DFT results

DFT-HSE06 run on Ga dangling bond back-bonded to three As atoms near the HfO2/GaAs(110) interface, 0.9 Å into the GaAs from interface 2, the lower (110) face of GaAs against HfO2 (remark: one site in one model; this method failed its lab check on Si and SiC) finished: +1/0 CTL relative to the GaAs VBM = 1.12 eV, 0/-1 CTL relative to the GaAs VBM = 1.14 eV